Computed values

Formula  Space group  Theory  Result
CaCuScSeS$_2$  #63  r2SCAN shifted to the HSE06 gap  index of refraction along a at a wavelength of 589 nm 2.89; b-axis refractive index at 589 nm 2.79; real part of the refractive index for E ∥ c at 589 nm 3.01
KNb$_2$Cl$_{11}$  #2  r2SCAN+rVV10 shifted to the HSE06 gap  refractive index n for 589 nm light polarised at 51° to the c axis 2.11; refractive index at 589 nm in a direction 43° from the a axis 2.18; refractive index n for 589 nm light polarised at 40° to the c axis 2.22
YMgB$_5$O$_{10}$  #14  r2SCAN shifted to the HSE06 gap  refractive index at 589 nm in a direction 20° from the a axis 1.70; b-axis refractive index at 589 nm 1.71; refractive index n for 589 nm light polarised at 60° to the c axis 1.73
MgCdI$_4$  #166  r2SCAN shifted to the HSE06 gap + SOC  RI at 589 nm (polarization ⊥ c) 2.23; real part of the refractive index for E ∥ c at 589 nm 2.19
C$_{12}$H$_{10}$ClF$_3$O$_3$  #2  r2SCAN+rVV10 shifted to the HSE06 gap  principal refractive index at 589 nm (axis close to the bc-plane normal) 1.55; refractive index n for 589 nm light polarised at 40° to the c axis 1.76; index of refraction at 589 nm along a principal axis tilted 28° from b 1.92
LaY$_2$PuO$_8$  #65  r2SCAN shifted to the HSE06 gap  index of refraction along a at a wavelength of 589 nm 2.50; b-axis refractive index at 589 nm 2.17; real part of the refractive index for E ∥ c at 589 nm 2.34
La$_2$BiF$_{11}$  #72  r2SCAN shifted to the HSE06 gap  index of refraction along a at a wavelength of 589 nm 1.59; b-axis refractive index at 589 nm 1.57; real part of the refractive index for E ∥ c at 589 nm 1.52
Rb$_3$Pr$_2$HoTe$_6$  #12  r2SCAN+rVV10 shifted to the HSE06 gap  RI (λ = 589 nm, ⊥ ab plane) 2.59; b-axis refractive index at 589 nm 2.90; index of refraction along a at a wavelength of 589 nm 2.90
CdZn$_4$Se$_5$  #160  r2SCAN shifted to the HSE06 gap  RI at 589 nm (polarization ⊥ c) 2.70; real part of the refractive index for E ∥ c at 589 nm 2.75
Li2SrIrF8  P-1  r2SCAN shifted to the HSE06 gap  index of refraction at 589 nm along a principal axis tilted 55° from b 1.51; refractive index n for 589 nm light polarised at 27° to the c axis 1.57; refractive index at 589 nm in a direction 36° from the a axis 1.58
Ba6SnNb4O18  R-3m  r2SCAN shifted to the HSE06 gap  RI at 589 nm (polarization ⊥ c) 2.17; real part of the refractive index for E ∥ c at 589 nm 2.08
Rb$_2$NaPuOF$_5$  #107  r2SCAN shifted to the HSE06 gap  RI at 589 nm (polarization ⊥ c) 1.50; real part of the refractive index for E ∥ c at 589 nm 1.60
TlAgZrF$_6$  #149  r2SCAN shifted to the HSE06 gap  RI at 589 nm (polarization ⊥ c) 1.57; real part of the refractive index for E ∥ c at 589 nm 1.56
Fe2Sn(PO4)3  R-3c  r2SCAN+U shifted to the HSE06 gap  RI at 589 nm (polarization ⊥ c) 2.04; real part of the refractive index for E ∥ c at 589 nm 1.72
Rb3CeSc2Se6  C2/m  r2SCAN+rVV10 shifted to the HSE06 gap  RI (λ = 589 nm, ⊥ ab plane) 2.12; b-axis refractive index at 589 nm 2.24; index of refraction along a at a wavelength of 589 nm 2.24
Ba$_2$CdB$_6$O$_{12}$  #148  r2SCAN shifted to the HSE06 gap  RI at 589 nm (polarization ⊥ c) 1.72; real part of the refractive index for E ∥ c at 589 nm 1.63
Na$_2$BiCrF$_8$  #65  r2SCAN+U shifted to the HSE06 gap  index of refraction along a at a wavelength of 589 nm 1.57; b-axis refractive index at 589 nm 1.50; real part of the refractive index for E ∥ c at 589 nm 1.57
rhombohedral Mg2MnWO6  R3  r2SCAN+U shifted to the HSE06 gap  RI at 589 nm (polarization ⊥ c) 2.21; real part of the refractive index for E ∥ c at 589 nm 2.20
Ca2MgRhO6  P21/c  r2SCAN shifted to the HSE06 gap  index of refraction at 589 nm along a principal axis tilted 19° from b 4.11; refractive index at 589 nm in a direction 18° from the a axis 4.15; n(589 nm) nearly ⊥ ab 4.43
C$_{12}$H$_{12}$BiBr$_3$N$_2$  #2  r2SCAN+rVV10 shifted to the HSE06 gap  refractive index n for 589 nm light polarised at 33° to the c axis 1.85; index of refraction at 589 nm along a principal axis tilted 37° from b 1.96; refractive index at 589 nm in a direction 51° from the a axis 2.08
Rb$_3$NdTm$_2$O$_6$  #12  r2SCAN shifted to the HSE06 gap  RI (λ = 589 nm, ⊥ ab plane) 1.82; index of refraction along a at a wavelength of 589 nm 1.89; b-axis refractive index at 589 nm 1.89
Ru$_3$Al$_2$Si$_3$  #2  r2SCAN shifted to the HSE06 gap  index of refraction at 589 nm along a principal axis tilted 21° from b 4.27; n(589 nm) nearly ⊥ ab 4.73; refractive index at 589 nm in a direction 32° from the a axis 5.11
NaMoO(PO$_4$)  #15  r2SCAN+U shifted to the HSE06 gap  real part of the refractive index for E ∥ c at 589 nm 0.26; refractive index at 589 nm normal to the bc plane 1.85; b-axis refractive index at 589 nm 1.86
Si(NH$_2$)$_2$F$_2$  #12  r2SCAN+rVV10 shifted to the HSE06 gap  refractive index n for 589 nm light polarised at 40° to the c axis 1.56; refractive index at 589 nm in a direction 24° from the a axis 1.58; b-axis refractive index at 589 nm 1.59
YAlS$_3$  #40  r2SCAN+rVV10 shifted to the HSE06 gap  index of refraction along a at a wavelength of 589 nm 2.29; b-axis refractive index at 589 nm 2.21; real part of the refractive index for E ∥ c at 589 nm 2.30
rhombohedral CsZn2CrBr8  R-3  r2SCAN+U+rVV10 shifted to the HSE06 gap  RI at 589 nm (polarization ⊥ c) 2.11; real part of the refractive index for E ∥ c at 589 nm 2.15
C$_{26}$H$_{24}$N$_2$O$_4$  #2  r2SCAN+rVV10 shifted to the HSE06 gap  refractive index n for 589 nm light polarised at 43° to the c axis 1.52; refractive index at 589 nm in a direction 10° from the a axis 1.92; index of refraction at 589 nm along a principal axis tilted 33° from b 1.99
ScAlCr2O6  R3  r2SCAN+U shifted to the HSE06 gap  RI at 589 nm (polarization ⊥ c) 2.11; real part of the refractive index for E ∥ c at 589 nm 2.10
CsLiFeCl4  P-1  r2SCAN+U+rVV10 shifted to the HSE06 gap  index of refraction at 589 nm along a principal axis tilted 8° from b 1.75; refractive index at 589 nm in a direction 34° from the a axis 1.76; refractive index n for 589 nm light polarised at 16° to the c axis 1.79
C$_{13}$H$_{16}$F$_3$NO  #2  r2SCAN+rVV10 shifted to the HSE06 gap  refractive index at 589 nm in a direction 45° from the a axis 1.52; refractive index at 589 nm for light polarized in a second direction, also 45° from a 1.69; refractive index n for 589 nm light polarised at 34° to the c axis 1.74
LaSbF$_8$  #11  r2SCAN shifted to the HSE06 gap  RI (λ = 589 nm, ⊥ ab plane) 1.48; index of refraction along a at a wavelength of 589 nm 1.49; b-axis refractive index at 589 nm 1.51
C18H16ClN2OP  P-1  r2SCAN+rVV10 shifted to the HSE06 gap  refractive index at 589 nm in a direction 35° from the a axis 1.67; refractive index n for 589 nm light polarised at 55° to the c axis 1.82; refractive index n for 589 nm light polarised at 41° to the c axis 2.01